wurtzite gallium(III) nitride, Mn–Si defect pair (Mn(Ga)–Si(Ga)), charge +1, spin 2, about Cs symmetry, nucleus: Ga with 4 N at 1.94 to 1.96 Å, 3.16 Å from the atom with the most spin, mean of 2 alike / HSE06 hybrid DFT (remark: the isotropic part lacks core polarization) / isotropic hf interaction constant a of ⁶⁹Ga 14.3 MHz / Ga-69 dipolar hyperfine constant A_dip (A∥ = A_iso + 2A_dip) 0.91 MHz
monoclinic gallium(III) oxide, Br dopant on an O site (Br(O)), charge +2, spin 1/2, on the O site with 3 Ga at a mean 1.91 Å, about C1 symmetry, nucleus: Ga with 4 O at 1.80 to 1.93 Å, 1.93 Å from the atom with the most spin / DD-PBE0 on HSE06 geometries (remark: this charge is never the stable one; the isotropic part lacks core polarization) / isotropic hf interaction constant a of ⁶⁹Ga -50.3 MHz / Ga-69 dipolar hyperfine constant A_dip (A∥ = A_iso + 2A_dip) -1.60 MHz